the Σ7 (111) twist grain boundary in fcc Ag
functional: r2SCAN meta-GGA
largest cavity radius, center to nearest nucleus: 2.06 Å

Σ3(221̄)/(001)[11̄0] asymmetric tilt GB in diamond cubic Si
functional: r2SCAN meta-GGA
largest cavity radius, center to nearest nucleus: 2.93 Å

the asymmetric 44° grain boundary (0 1 -3)/(0 2 -1) in MnP-type NiSi
functional: r2SCAN meta-GGA
radius of the largest sphere containing no nuclei: 2.19 Å

Σ27 (115)[1-10] symmetric tilt grain boundary in L12 Al3Sc
functional: r2SCAN meta-GGA
largest cavity radius, center to nearest nucleus: 2.25 Å

Σ77 (8-23)[11-2] symmetric tilt grain boundary in fcc Cu
functional: r2SCAN meta-GGA
largest cavity radius, center to nearest nucleus: 2.01 Å

the Σ37 (610)[001] symmetric tilt grain boundary in CsCl-type RuAl
functional: r2SCAN meta-GGA
largest cavity radius, center to nearest nucleus: 2.19 Å

(101)[010] symmetric tilt grain boundary in θ-CuAl2
functional: r2SCAN meta-GGA
remark: a lower structure may exist
largest cavity radius, center to nearest nucleus: 2.37 Å

Σ3 (112)[1-10] symmetric tilt grain boundary in bcc Ta
functional: r2SCAN meta-GGA
largest cavity radius, center to nearest nucleus: 1.90 Å

Σ51 (1 1 10)[1-10] symmetric tilt grain boundary in bcc Mo
functional: r2SCAN meta-GGA
largest cavity radius, center to nearest nucleus: 2.22 Å

the Σ3 (55-7)/(-1-13)[1-10] asymmetric tilt grain boundary in diamond-cubic Ge
functional: r2SCAN meta-GGA
remark: a lower structure may exist; may depend on the cell's size
largest cavity radius, center to nearest nucleus: 3.06 Å

Σ3 [11̄0] asymmetric tilt grain boundary with (775̄)/(1̄ 1̄ 11) boundary planes in fcc Au
functional: r2SCAN meta-GGA
largest cavity radius, center to nearest nucleus: 2.21 Å

Σ7 (41-50) twin boundary in WC-type WC
functional: r2SCAN meta-GGA
largest cavity radius, center to nearest nucleus: 2.22 Å